Computed values

formula	symmetry	case	functional	remark	substitution energy E_sub [eV]
monoclinic Al2Ga2P3Sb	Pm, no. 6	Hg-on-Ga substitution (next to 3 P and 1 Sb), 1 in 8	PBEsol	-	1.3
B11 AuTi	-	W-on-Au substitution, 1 in 16	optB88-vdW	doubtful: it includes the strain energy of another functional's geometry	2.3